{"formula": "gas-phase dissociative electron attachment e⁻ + CH2=CHCN → C2H3⁻ + CN", "case": "parent molecule: acrylonitrile", "xc": "B2GP-PLYP-D3(BJ)//ωB97X-D3(BJ)", "remark": "not checked against measurements", "thermochemical threshold E_th(0 K) [eV]": 5.23}
{"formula": "TiO2 in the rutile structure with Ti partially replaced by Al and Ta (1 and 1, respectively, in 8 formula units)", "case": "lowest arrangement found, (110) film clamped to the lattice of MoO2, space group Cm, the ideal rutile cell's axes a ≤ b", "xc": "DFT (LDA)", "remark": "the same calculation in r2SCAN+rVV10 missed its lab check; for one orientation of the dopants; the cell is polar, so this may be a frozen ferroelectric's response; r2SCAN+rVV10 missed a lab check of how strain shifts anatase's soft mode; undoped rutile TiO2 comes out much too soft", "wavenumber of the soft transverse optical phonon polarised along a [cm^-1]": 170, "ω_soft (E ∥ b) [cm^-1]": 170, "wavenumber of the soft transverse optical phonon polarised along c [cm^-1]": 116, "proportion of the ionic dielectric response along a arising from the soft phonon": 0.28, "soft-mode fraction of the ionic dielectric tensor component ε_ion,bb": 0.28, "fractional soft-mode contribution to ε_ion along c": 0.31}
{"formula": "product complex of the gas-phase reaction Hf(CH3)2Cp2 + SiF(OSiH3)3 → Hf(CH3)Cp2F + Si(CH3)(OSiH3)3", "case": "singlet; second reactant: a molecular model of a fluoride; surface modeled: silica", "xc": "ωB97X-D3(BJ)", "molar entropy at 298 K and 1 bar referenced to the isolated reactants [J/(mol K)]": -189.6, "net Hirshfeld charge on the first reactant moiety [e]": 0.28}
{"formula": "Al2O3 on InP(001) with In termination", "case": "Al atom (bonded to 5 O at 1.73 to 1.92 Å; 3.5 Å into the amorphous Al2O3 from the interface) in a stack", "xc": "hybrid DFT (HSE06)", "remark": "one small model of the interface", "IAO partial charge on Al in the ground state [e]": 1.32}
{"formula": "SiFI3* → SiI3* + F* step on the Si-terminated PtSi(011) slab (axes b < a < c)", "xc": "rev-vdW-DF2", "remark": "this method missed its lab check; a pose with a barely broken bond is lower; the path may rise further; only an estimate, as no saddle converged; further bonds break past the saddle", "activation energy (E_a) relative to the adsorbed reactant state [eV]": 0.13}
{"formula": "wurtzite AlN with Zn on 8.33% of the cation sites and Hf on 8.33% of the cation sites", "case": "(0001) film at -1% biaxial strain, one quasi-random Al40Zn4Hf4N48 cell, single domain", "xc": "DFT (LDA)", "remark": "the same calculation in r2SCAN+rVV10 missed its lab check", "effective d33 of a film clamped by its substrate, along the film normal [pm/V]": 5.11}
{"formula": "reaction of TiF4 with SiHCl3 to form Ti(SiCl3)F3 and HF in the gas phase", "xc": "ωB97M-V//ωB97X-D3(BJ)", "κ_Eck at 100 °C for the highest-lying TS": 1.5, "κ_Eck at 200 °C for the highest-lying TS": 1.3, "κ_Eck at 300 °C for the highest-lying TS": 1.2, "κ_Eck at 400 °C for the highest-lying TS": 1.1}
{"formula": "reaction Ru(acac)(CO)2* → Ru(acac)(CO)* + CO* on Ru(0001)", "case": "acac: acetylacetonate", "xc": "rev-vdW-DF2", "length of the breaking Ru-C bond in the transition state [Å]": 2.89, "magnitude of the imaginary vibrational wavenumber at the saddle point, slab kept rigid [cm^-1]": 71, "net atomic Bader charges summed over the adsorbate in the transition state [e]": -0.74, "zero-point energy correction to the forward activation energy [eV]": -0.01}